DFT results

[transition-state theory on HSE06-D3(BJ)//r²SCAN+rVV10 with a ωB97M-V cluster correction] hydrogen-passivated Ge(100)-2×1 surface with one hydrogen atom on each dimer atom, etch step (*Ge)2Ge(OH)2 + HF(g) → (*Ge)GeF(OH)2 + *GeH (HF breaking the Ge-Ge back bond; once the site has reacted with 1 H2O), 1.28 nm² cell (remark: r2SCAN+rVV10 missed its lab check on barriers): log₁₀ of the barrier-crossing rate (s⁻¹ per free site) from the gas phase at 25 °C and 1 Torr = -22.8, log₁₀ of the barrier-crossing rate (s⁻¹ per free site) from the gas phase at 250 °C and 1 Torr = -11.8, log₁₀ of the barrier-crossing rate (s⁻¹ per free site) from the gas phase at 600 °C and 1 Torr = -5.9, log10 of the forward rate constant (s⁻¹) at 25 °C, starting from the adsorbed reactant = -20.4, log10 of the forward rate constant (s⁻¹) at 250 °C, starting from the adsorbed reactant = -6.0, log10 of the forward rate constant (s⁻¹) at 600 °C, starting from the adsorbed reactant = 1.8
[transition-state theory on RPBE//r²SCAN+rVV10] β-ZrF4(100) with one added ZrF4 unit, ligand transfer F* + AlCl(CH3)2 → Cl* + AlF(CH3)2, which hands Cl to the added Zr atom (originally bonded to 6 F; already with 1 Cl in place of as many F), 1.54 nm² cell (remark: r2SCAN+rVV10 missed its lab check on barriers; a lower path may exist; the products lie above the transition state): log10 r (r in s⁻¹ per free site) from the gas phase at 1 Torr, 250 °C = -2.0, log10 r (r in s⁻¹ per free site) from the gas phase at 1 Torr, 350 °C = -1.8, base-10 logarithm of the forward rate constant in s⁻¹ at 150 °C, with the adsorbed state as the initial state = 4.9, base-10 logarithm of the forward rate constant in s⁻¹ at 250 °C, with the adsorbed state as the initial state = 6.4, base-10 logarithm of the forward rate constant in s⁻¹ at 350 °C, with the adsorbed state as the initial state = 7.4
[transition-state theory on r²SCAN+rVV10] α-cristobalite SiO2(101) terminated by 4.9 non-geminal single silanol groups per nm², reaction O-H* + SbCl3 → O-SbCl2* + HCl (first ligand exchange), 1.63 nm² cell (remark: this method missed its lab check on barriers; the products lie above the transition state): log10 r (r in s⁻¹ per free site), from the gas phase at 1 Torr and 100 °C = 0.8, log10 r (r in s⁻¹ per free site), from the gas phase at 1 Torr and 200 °C = 0.7, log10 r (r in s⁻¹ per free site), from the gas phase at 1 Torr and 300 °C = 0.6, log10 r (r in s⁻¹ per free site), from the gas phase at 1 Torr and 400 °C = 0.6, base-10 logarithm of the rate constant (s⁻¹) at 100 °C, with the adsorbed state as the initial state = 4.2, base-10 logarithm of the rate constant (s⁻¹) at 200 °C, with the adsorbed state as the initial state = 5.8
[transition-state theory on RPBE//r²SCAN+rVV10] bare monoclinic WO3(001), reaction H2S → SH* + H* (dissociative adsorption), 1.08 nm² cell (remark: r2SCAN+rVV10 missed its lab check on barriers): log10 r (r in s⁻¹ per free site), from the gas phase at 1 Torr and 100 °C = -12.5, log10 r (r in s⁻¹ per free site), from the gas phase at 1 Torr and 200 °C = -9.6, log10 r (r in s⁻¹ per free site), from the gas phase at 1 Torr and 300 °C = -7.7, log10 r (r in s⁻¹ per free site), from the gas phase at 1 Torr and 400 °C = -6.3
[transition-state theory on RPBE//r²SCAN+rVV10] AlN(10-10), with one F on each top Al and one H on each top N, etch step *NH + HCl(g) → Cl (on 1 Al) + *NH-H (HCl splitting its H-Cl bond), 0.93 nm² cell (remark: not checked against measurements): log₁₀ of the barrier-crossing rate (s⁻¹ per free site) from the gas phase at 25 °C and 1 Torr = -40.3, log₁₀ of the barrier-crossing rate (s⁻¹ per free site) from the gas phase at 250 °C and 1 Torr = -22.2, log₁₀ of the barrier-crossing rate (s⁻¹ per free site) from the gas phase at 600 °C and 1 Torr = -12.4
[transition-state theory on ωB97M-V//r²SCAN+rVV10] zinc blende ZnS(110), unpassivated, etch step CH2F2(g) → CH2F (on 1 S) + F (on 1 Zn) (CH2F2 breaking its C-F bond), 1.22 nm² cell (remark: not checked against measurements): log10 r (r in s⁻¹ per free site) from the gas phase at 1 Torr, 25 °C = -18.3, log10 r (r in s⁻¹ per free site) from the gas phase at 1 Torr, 250 °C = -9.7, log10 r (r in s⁻¹ per free site) from the gas phase at 1 Torr, 600 °C = -4.9, base-10 logarithm of the forward rate constant in s⁻¹ at 25 °C, with the adsorbed state as the initial state = -14.0, base-10 logarithm of the forward rate constant in s⁻¹ at 250 °C, with the adsorbed state as the initial state = -2.9, base-10 logarithm of the forward rate constant in s⁻¹ at 600 °C, with the adsorbed state as the initial state = 3.1
[transition-state theory on HSE06-D3(BJ)//r²SCAN+rVV10] β phase of the clean GaAs(001)-c(4×4) surface, reaction Bi(CH3)3(g) → Bi(CH3)2* + CH3* (dissociative adsorption) at the two atoms of one dimer (bare As and bare As), the dimer is the middle one of its block, 1.28 nm² cell (remark: r2SCAN+rVV10 missed its lab check on barriers): log10 r (r in s⁻¹ per free site), from the gas phase at 1 Torr and 400 °C = -8.6, log10 r (r in s⁻¹ per free site), from the gas phase at 1 Torr and 550 °C = -6.6, log10 r (r in s⁻¹ per free site), from the gas phase at 1 Torr and 700 °C = -5.2, base-10 logarithm of the rate constant (s⁻¹) at 400 °C, with the adsorbed state as the initial state = -1.7, base-10 logarithm of the rate constant (s⁻¹) at 550 °C, with the adsorbed state as the initial state = 1.0, base-10 logarithm of the rate constant (s⁻¹) at 700 °C, with the adsorbed state as the initial state = 2.9
[transition-state theory on HSE06-D3(BJ)//r²SCAN+rVV10] hydrogen-passivated Si(100)-2×1 surface with one hydrogen atom on each dimer atom, etch step (*Si)2(*SiH)SiI + I2(g) → (*Si)(*SiH)SiI2 + *SiI (I2 breaking the Si-Si back bond), 1.18 nm² cell (remark: r2SCAN+rVV10 missed its lab check on barriers; a lower path may exist): log₁₀ of the barrier-crossing rate (s⁻¹ per free site) from the gas phase at 25 °C and 1 Torr = -16.3, log₁₀ of the barrier-crossing rate (s⁻¹ per free site) from the gas phase at 250 °C and 1 Torr = -8.6, log₁₀ of the barrier-crossing rate (s⁻¹ per free site) from the gas phase at 600 °C and 1 Torr = -4.4, log10 of the forward rate constant (s⁻¹) at 25 °C, starting from the adsorbed reactant = -15.0, log10 of the forward rate constant (s⁻¹) at 250 °C, starting from the adsorbed reactant = -3.3, log10 of the forward rate constant (s⁻¹) at 600 °C, starting from the adsorbed reactant = 2.9
[transition-state theory on HSE06-D3(BJ)//r²SCAN+rVV10] bare bixbyite Sc2O3(111), ligand transfer O* + SOCl2 → O-SOCl* + Cl*, which hands Cl to a top Sc atom (originally bonded to 5 O), 1.67 nm² cell (remark: not checked against measurements; the ligand ends on another atom): log10 r (r in s⁻¹ per free site) from the gas phase at 1 Torr, 350 °C = 4.4, base-10 logarithm of the forward rate constant in s⁻¹ at 150 °C, with the adsorbed state as the initial state = 6.0, base-10 logarithm of the forward rate constant in s⁻¹ at 250 °C, with the adsorbed state as the initial state = 7.2, base-10 logarithm of the forward rate constant in s⁻¹ at 350 °C, with the adsorbed state as the initial state = 8.1
[transition-state theory on rev-vdW-DF2//r²SCAN+rVV10] fluorinated α-Al2O3(0001), with 10.2 F per nm², ligand transfer F* + GeCl4 → Cl* + GeFCl3, which hands Cl to a top Al atom (originally bonded to 2 O and 2 F), 1.37 nm² cell (remark: r2SCAN+rVV10 missed its lab check on barriers; the products lie above the transition state; the starting site has a lower form): log10 r (r in s⁻¹ per free site) from the gas phase at 1 Torr, 150 °C = -1.3, log10 r (r in s⁻¹ per free site) from the gas phase at 1 Torr, 250 °C = -0.9, log10 r (r in s⁻¹ per free site) from the gas phase at 1 Torr, 350 °C = -0.6, base-10 logarithm of the forward rate constant in s⁻¹ at 150 °C, with the adsorbed state as the initial state = 7.3, base-10 logarithm of the forward rate constant in s⁻¹ at 250 °C, with the adsorbed state as the initial state = 8.2, base-10 logarithm of the forward rate constant in s⁻¹ at 350 °C, with the adsorbed state as the initial state = 8.9
[transition-state theory on rev-vdW-DF2//r²SCAN+rVV10] fluorinated rutile SnO2(110), with 9.3 F per nm², ligand transfer F* + HBr → Br* + HF, which hands Br to a top Sn atom (originally bonded to 5 O and 1 F), 1.29 nm² cell (remark: r2SCAN+rVV10 missed its lab check on barriers; sensitive to the slab's thickness): log10 r (r in s⁻¹ per free site) from the gas phase at 1 Torr, 150 °C = -4.0, log10 r (r in s⁻¹ per free site) from the gas phase at 1 Torr, 250 °C = -2.8, log10 r (r in s⁻¹ per free site) from the gas phase at 1 Torr, 350 °C = -2.0, base-10 logarithm of the forward rate constant in s⁻¹ at 150 °C, with the adsorbed state as the initial state = 2.0, base-10 logarithm of the forward rate constant in s⁻¹ at 250 °C, with the adsorbed state as the initial state = 3.8, base-10 logarithm of the forward rate constant in s⁻¹ at 350 °C, with the adsorbed state as the initial state = 5.0
[transition-state theory on r²SCAN+rVV10] otherwise H-terminated diamond(001)-(2×1) surface, reaction NH3(g) → NH2* + H* (dissociative adsorption) at the two atoms of one dimer (bare C and bare C), 1.01 nm² cell (remark: this method missed its lab check on barriers): log10 r (r in s⁻¹ per free site), from the gas phase at 1 Torr and 700 °C = 0.5, log10 r (r in s⁻¹ per free site), from the gas phase at 1 Torr and 900 °C = 1.0, log10 r (r in s⁻¹ per free site), from the gas phase at 1 Torr and 1100 °C = 1.3